We ran B2GP-PLYP-D3(BJ)//ωB97X-D3(BJ) on the gas-phase ion-pair formation e⁻ + AlH2(OSiMe3) → AlH2⁺ + OSiMe3⁻ + e⁻ (remark: not checked against measurements) and found that its thermochemical threshold at 0 K is 9.96 eV.
When the SiBrCl$_2$ adsorbate on the Si termination of hexagonal MoSi$_2$(10$\bar{1}$1) is calculated with rev-vdW-DF2, the d$_{min}$(Si_ads-Si_surf) is 2.40 Å, the d(Cl–Si) in the adsorbate is 2.08 Å and the d(Si–Br) in the adsorbate is 2.25 Å.
We ran harmonic transition-state theory on r²SCAN+rVV10//rev-vdW-DF2 on the reaction Si3H8* → SiH3SiH2* + SiH3* on Ru/Si-terminated CsCl-type RuSi(110) (remark: the same calculation in rev-vdW-DF2 missed its lab check on barriers; an adsorbate has partly split; the barrier may be too low, as DFT didn't follow the whole path; it probably has a faster way to split) and found that its decadic logarithm of the forward rate coefficient in s⁻¹ at 200 °C is -0.7, its decadic logarithm of the forward rate coefficient in s⁻¹ at 300 °C is 1.8 and its decadic logarithm of the forward rate coefficient in s⁻¹ at 400 °C is 3.6.
When a surface Ga atom (bonded to 4 O, and to O of the adsorbate; 2.3 Å below the adsorbate-free surface's top heavy atom) beside intact adsorbed iPrOH on amorphous InGaZnO4 with 6.9 OH per nm² (coverage 0.86 per nm²) is calculated with PBEsol ΔSCF on r²SCAN+rVV10 geometries (remark: its lab check passed, but had no case like this; one small patch, and a learned potential made the glass; the surface is metastable, as it has a lower form), the Ga 2p3/2 CLS relative to the substrate component is 0.53 eV.